Calculated properties

| Crystal | Symmetry | Method | Remark | B0 [GPa] | lab value |
|---|---|---|---|---|---|
| cadmium magnesium zinc oxide CdMg2ZnO4 | Amm2, no. 38 | MACE-MPA-0+D3(BJ) (machine-learned potential) | - | 101 | - |
| ordered Ga0.8Al0.2N | I-4, no. 82 | PET-MAD-S 1.6 (machine-learned potential) | - | 193 | - |
| molybdenum tungsten vanadium oxide MoWV2O8 | P1, no. 1 | PET-OMat-S (machine-learned potential) | doubtful | 193 | - |
| zincblende AlP | F-43m, no. 216 | GFN1-xTB (tight binding) | - | 66 | bulk modulus = 95 GPa |
| TaTiCo6Al4 intermetallic | Pmm2, no. 25 | MACE-MPA-0 (machine-learned potential) | - | 193 | - |
| MgIn2Sn intermetallic | Cmmm, no. 65 | PET-OMat-S (machine-learned potential) | - | 41 | - |
| hafnium platinum selenide HfPtSe4 | C2/m, no. 12 | PET-MAD-S 1.6+D3(BJ) (machine-learned potential) | - | 31 | - |
| NbNaSeS | P-6m2, no. 187 | PET-MAD-S 1.6 (machine-learned potential) | - | 71 | - |
| Y3SbP2 | Immm, no. 71 | MACE-MPA-0 (machine-learned potential) | - | 78 | - |
| ordered Ta0.5Nb0.5N | P3m1, no. 156 | PET-MAD-S 1.6 (machine-learned potential) | - | 260 | - |
| In3Ga3B2N8 | Cm | PET-MAD-S 1.6 (machine-learned potential) | - | 178 | - |
| ZnBe3STe2Se | Cm, no. 8 | MACE-MPA-0+D3(BJ) (machine-learned potential) | - | 72 | - |
| SnGe2SiO8 | Pmmm, no. 47 | MACE-MPA-0+D3(BJ) (machine-learned potential) | - | 219 | - |
| Sc4Zr3O12 | R-3 | SevenNet-0+D3(BJ) (machine-learned potential) | - | 171 | - |
| ordered InSe0.25S0.75 | Pm-3m, no. 221 | PET-MAD-S 1.6 (machine-learned potential) | - | 56 | - |
| tin silicide SnSi5 | P2_1/m, no. 11 | PET-MAD-S 1.6 (machine-learned potential) | - | 77 | - |